{"formula": "CaO6Zn5", "sg": "No. 157", "xc": "PBE+D4", "mean electron mass [m_e]": 0.20}
{"formula": "Cd3S2Se2Sn", "sg": "No. 156", "xc": "SCAN", "mean electron mass [m_e]": 0.24}
{"formula": "CsHSO4 (cesium hydrogen sulfate)", "sg": "No. 14", "case": "[100] axis strained by -2.4%, remaining dimensions unchanged", "xc": "DFT-PBEsol", "mean electron mass [m_e]": 0.49}
{"formula": "K2NbO6Sb", "sg": "No. 25", "xc": "RPBE", "mean electron mass [m_e]": 0.25}
{"formula": "Mo2SSe3", "sg": "No. 156", "xc": "GFN1-xTB (tight binding)", "remark": "doubtful: it relaxed to a cell whose proportions differ from the given one's by over 8%", "mean electron mass [m_e]": 0.90}
{"formula": "AlAs6Ga5", "sg": "No. 8", "case": "uniaxial strain ∥ [001]: +1.6%", "xc": "DFT (LDA)", "remark": "doubtful: the gap is so narrow that the bands may be inverted", "mean electron mass [m_e]": 0.02}
{"formula": "As3Ga5P2", "sg": "No. 119", "xc": "DFT (LDA)", "mean electron mass [m_e]": 0.07}
{"formula": "Ba2O6SnZr", "sg": "No. 123", "case": "ε_biax = +2.4% in the (110) plane", "xc": "DFT-PBEsol", "mean electron mass [m_e]": 0.39}
{"formula": "AlBP2", "sg": "No. 156", "case": "ε_biax = +2% in the (0001) plane", "xc": "SCAN", "mean electron mass [m_e]": 0.40}
{"formula": "AsBr2RbSr2", "sg": "No. 187", "xc": "DFT-PBEsol", "mean electron mass [m_e]": 0.21}
{"formula": "orthorhombic sodium chromate", "sg": "No. 63", "xc": "DFT (r2SCAN)", "remark": "doubtful", "mean electron mass [m_e]": 3.28}
{"formula": "La2LuNbO7", "sg": "No. 40", "xc": "DFT-PBE", "remark": "doubtful", "mean electron mass [m_e]": 2.17}